DFT results

binary-encounter-Bethe (BEB) theory on Hartree-Fock orbitals with an ωB97M-V threshold run on gaseous SiCl3(OPh), name: trichloro(phenoxy)silane (remark: not checked against measurements) finished: Maxwellian-averaged ionization rate coefficient at an electron temperature of 2 eV = 5.1e-16 m³/s, Maxwellian-averaged ionization rate coefficient at an electron temperature of 3 eV = 4.2e-15 m³/s, Maxwellian-averaged ionization rate coefficient at an electron temperature of 5 eV = 2.8e-14 m³/s, Maxwellian-averaged ionization rate coefficient at an electron temperature of 10 eV = 1.5e-13 m³/s
binary-encounter-Bethe (BEB) theory on Hartree-Fock orbitals with an ωB97M-V threshold run on gaseous ScEtCl2, name: dichloro(ethyl)scandium (remark: not checked against measurements; Hartree-Fock's electronic state may differ from DFT's) finished: Maxwellian-averaged ionization rate coefficient at an electron temperature of 2 eV = 3.3e-16 m³/s, Maxwellian-averaged ionization rate coefficient at an electron temperature of 3 eV = 2.9e-15 m³/s, Maxwellian-averaged ionization rate coefficient at an electron temperature of 5 eV = 2e-14 m³/s, Maxwellian-averaged ionization rate coefficient at an electron temperature of 10 eV = 1e-13 m³/s
binary-encounter-Bethe (BEB) theory on Hartree-Fock orbitals with an ωB97M-V threshold run on gaseous SiMe(NCO), name: (isocyanato)(methyl)silicon (remark: not checked against measurements) finished: Maxwellian-averaged ionization rate coefficient at an electron temperature of 2 eV = 3.9e-16 m³/s, Maxwellian-averaged ionization rate coefficient at an electron temperature of 3 eV = 2.5e-15 m³/s, Maxwellian-averaged ionization rate coefficient at an electron temperature of 5 eV = 1.4e-14 m³/s, Maxwellian-averaged ionization rate coefficient at an electron temperature of 10 eV = 7.1e-14 m³/s
binary-encounter-Bethe (BEB) theory on Hartree-Fock orbitals with an ωB97M-V threshold run on gaseous HfCl4(AsH3), name: (arsine)tetrachlorohafnium (remark: not checked against measurements; Hartree-Fock's electronic state may differ from DFT's) finished: Maxwellian-averaged ionization rate coefficient at an electron temperature of 2 eV = 3e-16 m³/s, Maxwellian-averaged ionization rate coefficient at an electron temperature of 3 eV = 3.2e-15 m³/s, Maxwellian-averaged ionization rate coefficient at an electron temperature of 5 eV = 2.4e-14 m³/s, Maxwellian-averaged ionization rate coefficient at an electron temperature of 10 eV = 1.4e-13 m³/s
binary-encounter-Bethe (BEB) theory on Hartree-Fock orbitals with an ωB97M-V threshold run on gaseous Nb(NH2)2, name: diamidoniobium (remark: not checked against measurements; Hartree-Fock's electronic state may differ from DFT's) finished: Maxwellian-averaged ionization rate coefficient at an electron temperature of 2 eV = 1.1e-15 m³/s, Maxwellian-averaged ionization rate coefficient at an electron temperature of 3 eV = 5.6e-15 m³/s, Maxwellian-averaged ionization rate coefficient at an electron temperature of 5 eV = 2.5e-14 m³/s, Maxwellian-averaged ionization rate coefficient at an electron temperature of 10 eV = 9.6e-14 m³/s
binary-encounter-Bethe (BEB) theory on Hartree-Fock orbitals with an ωB97M-V threshold run on gaseous V(SH)2, name: bis(sulfanyl)vanadium (remark: not checked against measurements; its ionization threshold is unsure; Hartree-Fock's electronic state may differ from DFT's) finished: Maxwellian-averaged ionization rate coefficient at an electron temperature of 2 eV = 6e-16 m³/s, Maxwellian-averaged ionization rate coefficient at an electron temperature of 3 eV = 4.2e-15 m³/s, Maxwellian-averaged ionization rate coefficient at an electron temperature of 5 eV = 2.3e-14 m³/s, Maxwellian-averaged ionization rate coefficient at an electron temperature of 10 eV = 1e-13 m³/s
binary-encounter-Bethe (BEB) theory on Hartree-Fock orbitals with an ωB97M-V threshold run on gaseous CoHCl2, name: dichlorohydridocobalt (remark: not checked against measurements; Hartree-Fock's electronic state may differ from DFT's) finished: Maxwellian-averaged ionization rate coefficient at an electron temperature of 2 eV = 1.5e-16 m³/s, Maxwellian-averaged ionization rate coefficient at an electron temperature of 3 eV = 1.5e-15 m³/s, Maxwellian-averaged ionization rate coefficient at an electron temperature of 5 eV = 1.1e-14 m³/s, Maxwellian-averaged ionization rate coefficient at an electron temperature of 10 eV = 6.2e-14 m³/s
binary-encounter-Bethe (BEB) theory on Hartree-Fock orbitals with an ωB97M-V threshold run on gaseous Si(OMe)3(O2CH), name: (formato)trimethoxysilane (remark: not checked against measurements) finished: Maxwellian-averaged ionization rate coefficient at an electron temperature of 2 eV = 1.5e-16 m³/s, Maxwellian-averaged ionization rate coefficient at an electron temperature of 3 eV = 1.7e-15 m³/s, Maxwellian-averaged ionization rate coefficient at an electron temperature of 5 eV = 1.5e-14 m³/s, Maxwellian-averaged ionization rate coefficient at an electron temperature of 10 eV = 9.8e-14 m³/s